With rMS-RPBEl, we obtain for NbMnFe (Imma) a formation energy of -0.03 eV per atom.

With r2SCAN meta-GGA, we obtain for Pb4MgS4Se (C2/m, #12) a formation energy of -0.85 eV per atom.

With rVV10, we obtain for ScInB2Sb4 (I-42m, #121) (remark: doubtful: it includes the strain energy of another functional's geometry) a formation energy of 0.28 eV per atom.

Calculations on SrSbH (R3m) with r2SCAN meta-GGA yield a formation energy of -0.68 eV per atom.

With rVV10, we obtain for PtPdTe2O6 (P-1, #2) a formation energy of -0.82 eV per atom.

Calculations on InHf2 (P6_3/mmc, #194) with BEEF-vdW yield a formation energy of -0.06 eV per atom.

With HSE06 hybrid DFT, we obtain for ZnIn3AsS4 (P1) a formation energy of -0.66 eV per atom.

With HSE06 hybrid DFT, we obtain for NbTaY2Se8 (C2, #5) a formation energy of -1.26 eV per atom.

With HSE06 hybrid DFT, we obtain for SrMgCu2Ga2 (P-3m1) a formation energy of -0.30 eV per atom.

Calculations on In6CdZn2W3 (Fmmm, #69) with AM05 (remark: doubtful: it includes the strain energy of another functional's geometry) yield a formation energy of 0.44 eV per atom.

With HSE06 hybrid DFT, we obtain for ZnIn2Ba3 (P4/mmm, #123) a formation energy of -0.34 eV per atom.

With PET-OMAD-S (machine-learned potential), we obtain for AgCu3LuMg (R3m, #160) a formation energy of -0.19 eV per atom.